First-principles data

At the r2SCAN level, interstitial H at the coincidence interface of tetragonal MoSi2(110) with O-terminated α-quartz SiO2(0001) (most stable interstitial site, one solute atom per 1.59 nm², matched at 9:7 surface cells, rotated by 19°, SiO2 strained by 4.4% and 4%) (remark: not checked against measurements; an idealized interface, with no sites tried inside the SiO2; the partner has distorted) shows a segregation energy from the MoSi2 lattice interior, interstitial reference site (negative = stable segregation) of -1.89 eV.
According to B2GP-PLYP-D3(BJ)//ωB97X-D3(BJ), the gas-phase dissociative ionization e⁻ + Ti(GeH3)(NMe2)3 → Ti(GeH3)(NMe2)2 + NMe2⁺ (rearranged) + 2 e⁻ (remark: not checked against measurements) has a thermochemical onset at 0 K of 9.63 eV.
According to detailed balance with unit sticking on optB88-vdW//rev-vdW-DF2, BH3_ads on platinum (111) (remark: the same calculation in rev-vdW-DF2 missed its lab check on binding energies) has a log10(kd/s⁻¹) for desorption at 200 °C of -5.9, a log10(kd/s⁻¹) for desorption at 300 °C of -2.0 and a log10(kd/s⁻¹) for desorption at 400 °C of 0.8.
According to r²SCAN on r²SCAN+rVV10 geometries, a surface O atom (bonded to 2 H and 2 La; donating an H bond to F, donating an H bond to O; 0.1 Å above the adsorbate-free surface's top heavy atom) beside reacted HF (split into F (on La) and H (on O)) on hydroxylated hexagonal La2O3(0001), with 10.0 OH per nm² (coverage 0.83 per nm²) (remark: one of several forms of this termination; the surface is metastable, as it has a lower form; other products may be lower) has a ground-state partial charge on O from Bader analysis of -1.42 e.
At the RPBE//rev-vdW-DF2 level, the IrCl(CO)3* + H* → Ir(CO)3* + HCl* reaction on Al/Ir-terminated IrAl(110) predosed to 7.8 H per nm² (1.02 nm² cell) (remark: a bond is so stretched that an adsorbate may be little more than its pieces; an adsorbed state may be short-lived; the layer rearranges into a higher form than its reference, and a lower one may exist) shows a reaction barrier referenced to the separately adsorbed reactants of 1.09 eV.
At the RPBE-D3//r²SCAN+rVV10 level, Si2Cl6 adsorbed on amorphous HfO2 with 6.7 F per nm² (coverage 0.84 per nm², intact) (remark: not checked against measurements; one small patch, and a learned potential made the glass; the surface is metastable, as it has a lower form; at best metastable, as a reacted form is lower in r2SCAN+rVV10) shows an adsorption energy, defined as E(adsorbate/surface) − E(surface) − E(free adsorbate) of -0.68 eV.
At the B3LYP-D4/C-PCM level, the first transition state in the aqueous cleavage of the Hf-N bond of Hf(OH)3-NH2 (a cluster model of the oxidised surface of a nitride of Hf) by H2O2 (keeping its O-O bond) (3 further explicit waters, etchant at 1 mol/L, a path on which the metal first binds the new group; at this point: Hf-O forms) shows an imag. freq. (abs. value) of 84 cm-1, an incipient Hf–O bond length of 2.994 Å and an angle between the forming bond and the leaving-group bond of 136 °.
According to TASK on r²SCAN+rVV10 geometries, 2H-MoTe2 (P63/mmc) substitutionally doped with technetium to 5.4×10²⁰ cm⁻³ (4.17% of the molybdenum sites) (bulk layered crystal, periodic array of neutral dopants, at the undoped r2SCAN+rVV10 lattice, site symmetry mm2, no spin-orbit coupling) (remark: not checked against measurements; another form is close in energy, and other methods may prefer it) has a change in energy on doping of the lowest component of the split majority-spin conduction band edge of -0.086 eV, a share of spectral weight held by the lowest level resulting from the splitting of the majority-spin CBM of 54 %, a majority-spin energy shift due to doping of the second-lowest-lying level of the split conduction band bottom of 0.054 eV and a majority-spin spectral weight of the second-lowest level of the split bottom of the conduction band of 23 %.
At the ωB97M-V/C-PCM//B3LYP-D4 level, the aqueous oxidation of the Si-H bond of SiH2(GeH3)-H (a cluster model of SiGe) by H2O2 with HF (3 further explicit waters, etchant at 1 mol/L, its parts already together, an alternative to the lowest path found, one-step oxidation) (remark: this method missed its lab check; probably too high, as this functional overestimates saddles with a long O-O bond) shows a Gibbs energy of activation at 25 °C taken as the largest increase from the reactants or any preceding minimum of 172.6 kJ/mol.
At the r2SCAN level, an O atom (bonded to 2 In and 1 Ga at 1.85 to 2.11 Å) in amorphous indium gallium oxide with an atomic In:Ga ratio of 2:1 (defect-free, quenched sample 6) (remark: such values missed their lab check; a learned potential made the glass) shows a ¹⁷O C_Q of 5.33 MHz and a η (EFG) of 0.32.
At the LAK on r²SCAN geometries level, an O atom (bonded to 1 In, 1 Ga and 2 Zn; 3.06 Å from the defect) at an O vacancy holding two H (charge +2; as one H on metal and a hydroxyl; the missing O was bonded to 1 In and 2 Zn; nearest metals Zn at 1.9 Å, Zn at 2.0 Å, In at 2.1 Å, In at 3.3 Å and Ga at 3.4 Å) in amorphous In-Ga-Zn oxide (In:Ga:Zn = 3:1:2) (remark: such values missed their lab check; a learned potential made the glass; the sign means little, as η is near 1) shows a ¹⁷O C_Q of -1.93 MHz.
According to HSE06 on r²SCAN geometries, an O atom (bonded to 1 Ga and 2 Zn at 1.86 to 1.96 Å) in amorphous gallium zinc oxide with an atomic Ga:Zn ratio of 1:1 (defect-free, quenched sample 8) (remark: such values missed their lab check; a learned potential made the glass) has a ¹⁷O C_Q of 5.33 MHz.
According to collision-limit rate theory on PBE0-D3(BJ)//ωB97X-D3(BJ), the reaction of Al(CH3)2Cl with CH3SH to form Al(CH3S)(CH3)2 and HCl in the gas phase (remark: the same calculation in ωB97M-V missed its lab check on rates; no saddle was found, and the real rate may be far lower) has a log10 of an upper limit on the rate constant (cm³ molecule⁻¹ s⁻¹) at 100 °C in the high-pressure limit of -18.5, a log10 of an upper limit on the rate constant (cm³ molecule⁻¹ s⁻¹) at 200 °C in the high-pressure limit of -16.7, a log10 of an upper limit on the rate constant (cm³ molecule⁻¹ s⁻¹) at 300 °C in the high-pressure limit of -15.6 and a log10 of an upper limit on the rate constant (cm³ molecule⁻¹ s⁻¹) at 400 °C in the high-pressure limit of -14.8.
According to r2SCAN, substitutional Cd in cubic Au (space group Fm-3m, cubic) (remark: not checked against measurements) has a solution energy of Cd relative to bulk Cd of -0.59 eV.
At the HISS level, C on O's site next to interstitial K in α-quartz SiO2 (space group P3221) (net spin 1 μB at charge +2 and 2 μB at charge +1, in a metastable form at charge +1) (remark: it has rearranged away from the named sites; a lower electronic state was found; such values missed their lab check) shows a vertical PL energy, conduction band electron captured by the defect at q = +2 of 1.65 eV and a Franck-Condon photoionization energy for hole release from charge +2 of 7.33 eV.
At the harmonic transition-state theory on rev-vdW-DF2 level, SiI2CH3* → CH3* + SiI2* on Si/Ti-terminated Ti5Si3(0001) (remark: this method missed its lab check on barriers; the program warned about an electronic state) shows a log10(k1/s⁻¹), forward step, T = 200 °C of -2.7, a log10(k1/s⁻¹), forward step, T = 300 °C of 0.1, a log10(k1/s⁻¹), forward step, T = 400 °C of 2.1 and a log10(k_rev/s⁻¹) at 300 °C, per site at unit coverages of -5.0.